Computed values

| Formula | Case | Method | Remark | Forward barrier E_a,fwd, referenced to the adsorbed reactant [eV] | TS energy vs. gas-phase reactant [eV] |
|---|---|---|---|---|---|
| elementary step (CH3)2NNH2* → CH3N(CH2)NH2* + H* on NH-covered Rh(111) with 7.9 preadsorbed NH per nm² | supercell area of 1.01 nm² | optB88-vdW//rev-vdW-DF2 | the same calculation in rev-vdW-DF2 missed its lab check on clean surfaces' barriers; the barrier may be too high, as the path starts above the reactants' lowest state | 1.44 | 0.69 |